Computed values

1. Cu2HgSnS2Se2 (C2), Br substituting for S, 1 in 8: DFT (r2SCAN) substitution energy 0.53 eV
2. AgIn3 (Pm-3m), Sn substituting for In (10-fold site), 1 in 18: DFT (r2SCAN) substitution energy 0.23 eV
3. Fe2 Si1 (No. 164), substitutional Sn impurity at the Si site (SnSi), 1/12 substitution: hybrid DFT (HSE06) density of states within about 0.4 eV of the Fermi level 0.367 states/eV per atom, spin polarisation near the Fermi level -31.22 %, net spin moment of the cell 53.79 μB, largest spin moment on one atom 2.983 μB
4. Sr2CaAu (Pnma), (010) surface, 15.5 Å film: HSE12s computed band gap 0.00 eV